DFT results

Within PBE0-D4//rev-vdW-DF2, solid Li(C12H25Si2)(tmeda) (C12H25Si2 has SMILES C[Si](C)(C)C1=C[C-]([Si](C)(C)C)CCC1) (molecular crystal, space group Pna21, 4 formula units per primitive cell, an ordered model of a disordered crystal) (remark: the same calculation in rev-vdW-DF2 missed its lab check on differences between like compounds) is found to have a static sublimation energy (no vibrations) of 107.9 kJ/mol, a sublimation enthalpy at 298 K (estimated as the static energy minus 2RT) of 102.9 kJ/mol and a D4 dispersion part of the static sublimation energy of 120.6 kJ/mol.
antipolar orthorhombic (Pbca) ZrO2 with La on 3.12% of the cation sites, Sc on 3.12% of the cation sites and compensating vacancies on 1.56% of the O sites (stress-free, one quasi-random Zr30LaScO63 cell) was studied in LDA (remark: not checked against measurements), where its energy relative to the polar Pca21 phase equals -11.8 meV per formula unit.
Within RPBE on r2SCAN+rVV10 geometries, a shorted capacitor of wurtzite Al0.86Sc0.14N (0001) between Rh(111) electrodes (8 cation planes thick, ordered alloy with zigzag chains of the rarer cation, fcc Rh strained to fit the film, abrupt single-domain model) (remark: the same calculation in r2SCAN+rVV10 missed its lab check; includes any change in the interface's bonding) is found to have a change in the electron barrier on polarization switching (pointing away from the electrode minus toward it) of -0.10 eV.
Within optB88-vdW//rev-vdW-DF2, the reaction NH3* + F* → NH2* + HF* on Ru(0001) precovered with 13.8 O per nm² (1.02 nm² cell) (remark: the same calculation in rev-vdW-DF2 missed its lab check on clean surfaces' barriers; the layer rearranges into a higher form than its reference, and a lower one may exist) is found to have an activation barrier from the separately adsorbed reactants of 0.48 eV, a reverse activation barrier from the separately adsorbed products of 0.71 eV and an energy of the transition state less that on the clean surface, both relative to the gas of 1.64 eV.
a Ga vacancy near the interface of a HfO2 layer on a GaAs(110) substrate (5.0 Å into the GaAs from interface 2, the lower (110) face of GaAs against HfO2, at a site bonded to 4 As, Fermi level at the VBM of GaAs, against α-Ga) was studied in HSE06 (remark: one site in one model; a broken-symmetry spin state; a hybrid's energy for a metal is a doubtful reference; not checked against measurements), where its formation energy (charge -1) equals 4.20 eV.
The recoil ejection of GeBr from the surface of pristine Ge(100) in the p(2×2) buckled-dimer reconstruction after an uptake of 0.8 HBr nm⁻² (GeBr group with 3 Ge–Ge bonds to the solid and its Ge at 2.23 Å below the outermost atom, launched as a whole along the outward normal, 1.28 nm² surface cell, T = 0 K) was studied in HSE06 on r2SCAN geometries (remark: the same calculation in r2SCAN missed its lab check on differences between elements' cohesive energies), where its frozen-atom removal energy (to take neutral GeBr far away with every atom frozen) equals 5.13 eV.
Within HSE06, the Ru_{i} defect in Al2MgO4 spinel (Fd-3m, cubic) (Δμ_i = 0 for all elements, relative to the elemental phases) (remark: a lower state may be missing; an unsure finite-size correction; a hybrid suits this metal reservoir poorly; not checked against measurements) is found to have a formation energy with Fermi level at valence band top (charge +5) of -4.63 eV.
4-atom Nb cluster on the Ta(110) surface (lowest-energy structure found, unreacted with the surface) was studied in RPBE (remark: the same calculation in r2SCAN+rVV10 missed its lab check), where its binding energy per atom against isolated adatoms (positive if bound) equals 0.57 eV, its energy to detach one atom as an isolated adatom equals 0.85 eV, its energy per atom relative to the bulk metal equals 0.37 eV, its binding energy per atom against free atoms (positive if bound) equals 6.02 eV and its energy to split into adsorbed clusters of 2 and 2 atoms equals 0.90 eV.
Fe on Al's site in rhombohedral LaAlO3 (R-3c) (in its lowest form at each charge) was studied in HSE06 (remark: rough, as the host's stress is far from linear; the spin is unsure; not checked against measurements), where its pressure coefficient of the transition level's height above the valence band (+1/0) equals 42 meV/GPa and its pressure coefficient of the transition level's depth below the conduction band (+1/0) equals -51 meV/GPa.
Within HSE06, H_i defect in amorphous In-Hf-Zn oxide, cation ratio In:Hf:Zn = 3:1:2 (remark: a learned potential made the glass; not checked against measurements; some of its traps are shallow in r2SCAN, and may ionise in a larger cell) is found to have a standard deviation over sites of the energy as a hydroxyl beside two trapped electrons less that as a hydride (charge -1) of 0.31 eV.
Within rev-vdW-DF2, the reaction CH3CH(CH3)OH* → CH3C(CH3)OH* + H* on Rh(111) precovered with 1.9 acac per nm² (1.57 nm² cell, acac: acetylacetonate) (remark: this method missed its lab check on clean surfaces' barriers; the barrier may be too high, as the path starts above the reactants' lowest state; any barrier to entering the layer is left out) is found to have an energy of the transition state relative to the gas-phase reactant of 0.04 eV.
a bilayer of HfSSe (Se-Hf-S from the bottom) on GaSe midway between AbbA BcA and AbbA CaB stacking (stacking order: bottom → top, anions: uppercase, in-plane lattices: strained to match) was studied in LDA (remark: not checked against measurements), where its energy relative to AbbA BcA stacking equals 22.79 meV per unit cell, its interlayer spacing between the facing atomic planes equals 3.146 Å and its electrostatic potential step (vacuum above minus below) equals -4.1 mV.
A Si atom (bonded to 1 O at 1.63 Å, 2 N at 1.71 to 1.72 Å and 1 Si at 2.42 Å; 1.4 Å from the defect's centre; 1.0 Å into the amorphous Si4O5N2 from the interface) at an N vacancy (charge 0; spin moment 1 μB; 0.4 Å into the amorphous Si4O5N2 from the interface) in a stack of Si4O5N2/Si(001) was studied in HSE06 ΔSCF (remark: atoms' shifts narrowly missed their lab check; one small model of the interface; the mean of any spin-split line; the frozen core made Si's shifts 12% too large in test molecules; includes this model's interface dipole), where its core-level Si 2p binding-energy shift (relative to the mean line inside the Si without the defect) equals 2.07 eV.
Within PBEsol, diffusion of the pair of substitutional Al and a vacancy on Ta sites along the (11-22) twin boundary in WC-type TaN (remark: not checked against measurements; not relaxed in its magnetic state) is found to have a migration barrier in the easiest direction minus the bulk's of -1.13 eV and a migration barrier in the easiest direction minus the bulk's, plus the segregation energy of -3.69 eV.
Within ωB97M-V/SMD//B3LYP-D4, the first intermediate in the aqueous cleavage of the Si-O bond of SiF3-OSn(OH)3 (a cluster model of a silicate of Sn) by OH⁻ (3 further explicit waters, etchant at 1 mol/L, associative path; at this point: adduct) is found to have a Si-O Wiberg bond order (bond to the leaving group) of 0.78, an intrinsic atomic orbital charge on the central Si of 1.97 e and an intrinsic atomic orbital charge on the leaving O of -1.05 e.
An O atom (bonded to 2 In and 1 Ga; 3.86 Å from the defect) at interstitial H (charge -1; as H on metal; nearest metals Zn at 1.7 Å, In at 2.0 Å, Ga at 3.0 Å, In at 3.3 Å and Zn at 3.4 Å) in a-InGaZnO (In:Ga:Zn = 3:2:1) was studied in r2SCAN (remark: not checked against measurements; a learned potential made the glass; usually not the lowest form at this charge; includes a lasting rearrangement of the glass; without the cell's charged background, about 0.2 eV higher per unit of positive charge; with the core hole its sign may differ), where its initial-state O 1s binding-energy shift (relative to its element's mean in the defect-free film) equals -0.23 eV and its initial-state O 1s binding-energy shift (relative to the same atom without the defect) equals 0.36 eV.